DFT results

We ran r2SCAN meta-GGA on the (010) surface of Sr2CaP4 (Fdd2) (8.6 Å film) and found that its ionization energy is 3.25 eV. When the (010) surface of FeSbSe (P21/c) (12.1 Å film) is calculated with v2-sregTM, the ionization energy is 4.74 eV. We ran DFT (PBEsol) on the (100) surface of Si3C2Ge (Pmn21) (9.3 Å film) and found that its ionization energy is 4.98 eV. When the (11-20) surface plane of ordered AlP0.4As0.4Sb0.2 (R3m, No. 160) (8.0 Å slab) is calculated with TASK, the ionization energy is 5.43 eV. We ran HSE06 hybrid DFT on a thin film exposing the (010) face of CdTlSb (t ≈ 10 Å, outermost Tl atoms replaced with Na) and found that its ionization energy is 4.26 eV. We ran WC on the (100) surface plane of AuKO2 (Cmcm, No. 63) (4.3 Å slab) and found that its ionization energy is 3.39 eV. We ran r2SCAN+rVV10 on the (100) surface plane of LiNaTe (P4/nmm, No. 129) (6.7 Å slab) and found that its ionization energy is 4.77 eV. We ran DFT (PBEsol) on the (010) surface of YScIn2N4 (P21/m) (5.0 Å film) and found that its ionization energy is 3.96 eV. We ran r2SCAN meta-GGA on a neutral V-on-Br antisite (next to 3 V) in a sheet of V2CdBr6 (27-atom cell) (remark: not the ground state; doubtful) and found that its ionization energy is 5.04 eV. When the (001) surface plane of scheelite-type BiLiF4 (5.6 Å slab) is calculated with DFT-LDA, the ionization energy is 7.60 eV. When the (010) surface plane of HgRbF2Br (P21/m, No. 11) (4.8 Å slab) is calculated with r2SCAN+D3(BJ)-ATM, the ionization energy is 6.34 eV. We ran r2SCAN+SOC on the (11-20) surface plane of Ga3NPSb (P3m1, No. 156) (5.6 Å slab) and found that its ionization energy is 5.03 eV. When the (100) surface of Ga5As4Sb (I-4m2) (8.1 Å film) is calculated with HSE06 hybrid DFT, the ionization energy is 5.08 eV. When the (110) surface plane of FeCa4O5 (I4/m, No. 87) (10.4 Å slab) is calculated with HSE06 hybrid DFT, the ionization energy is 2.05 eV. We ran HSE06 hybrid DFT on a Se atom occupying a Br lattice site (next to 1 Ca and 2 Pb) in a sheet of PbCa2Br6 (substitution level 1/18) and found that its ionization energy is 7.07 eV. When the (010) surface plane of GaZnAgSe3 (Cm, No. 8) (8.0 Å slab) is calculated with DFT (PBEsol), the ionization energy is 5.60 eV. We ran HSE03 on the (11-20) surface plane of Al2GaBP4 (P3m1, No. 156) (7.4 Å slab) and found that its ionization energy is 5.72 eV. We ran DFT (PBEsol) on the (001) surface plane of SnSrRb2Te4 (I-42m, No. 121) (15.9 Å slab) and found that its ionization energy is 5.23 eV. When the (010) surface plane of Cd2BaK2Te4 (C2/m, No. 12) (4.6 Å slab) is calculated with r2SCAN meta-GGA, the ionization energy is 4.71 eV. We ran DFT (PBEsol) on the (100) surface plane of InBa2O3Cl (P4/nmm, No. 129) (8.4 Å slab) and found that its ionization energy is 4.83 eV. When the (100) surface plane of PbBa2F6 (Immm, No. 71) (4.3 Å slab) is calculated with DFT-LDA, the ionization energy is 6.11 eV. When the (100) surface plane of GaRb4I5 (I4, No. 79) (16.9 Å slab) is calculated with DFT (PBEsol), the ionization energy is 4.91 eV. When the (100) surface of Cd4HgO5 (C2/m) (4.8 Å film) is calculated with DFT (PBEsol), the ionization energy is 4.66 eV. When the (110) surface plane of ordered BeSe0.5Te0.5 (I-42d, No. 122) (11.4 Å slab) is calculated with HSE06 hybrid DFT, the ionization energy is 6.11 eV. When the (001) surface plane of CdPb4S5 (I4/m, No. 87) (5.9 Å slab) is calculated with HSE06 hybrid DFT, the ionization energy is 5.05 eV. We ran HSE06 hybrid DFT on a sheet of Bi2Sb2S3Te3 and found that its ionization energy is 5.67 eV. When a Ge atom occupying a Bi lattice site in a sheet of SiBiTe3 (substitution level 1/6) is calculated with HSE06 hybrid DFT, the ionization energy is 5.45 eV. We ran DFT (PBEsol) on the (10-11) surface plane of Ba2SeH2 (P-3m1, No. 164) (6.9 Å slab) and found that its ionization energy is 3.54 eV. We ran DFT (PBEsol) on the (11-20) surface plane of SnAgCsCl6 (P312, No. 149) (13.6 Å slab) and found that its ionization energy is 6.43 eV. We ran optB86b-vdW on the (100) surface plane of ordered InP0.6As0.4 (C2, No. 5) (18.8 Å slab) and found that its ionization energy is 4.49 eV. When the (11-20) surface plane of ordered Hg0.5Zn0.5Se0.25Te0.75 (P3m1, No. 156) (10.9 Å slab) is calculated with r2SCAN meta-GGA, the ionization energy is 5.36 eV. We ran r2SCAN meta-GGA on the (11-20) surface plane of NaHS (R3m, No. 160) (11.1 Å slab) and found that its ionization energy is 5.64 eV.